Simulation summary

Pb$_4$SiGe$_3$ in P3m1, (10$\bar{1}$0)-plane biaxial strain: -2.25%, cell clamped out of plane
functional: r²SCAN
average nearest-neighbour interatomic distance: 2.615 Å
minimum first-shell distance around Ge: 2.394 Å
longest Ge bond length in the first coordination shell: 2.714 Å

Y$_2$GeMoO$_8$ in I$\bar{4}$
functional: r2SCAN+D3(BJ)
remark: doubtful
hole effective mass (harmonic mean over directions): 3.291 mₑ

HfTiTe4 in P2/m, at 3 GPa
functional: rVV10
N(E) within ~0.2 eV of E$_F$: 0.393 states/eV per atom

MgVAsO$_2$F$_8$ in Cm
functional: HSE06+D3(BJ)
calculated minimum direct band gap: 4.133 eV
Voigt–Reuss–Hill shear modulus: 12.74 GPa
E$_{VRH}$: 32.99 GPa
Hill-averaged Poisson ratio: 0.295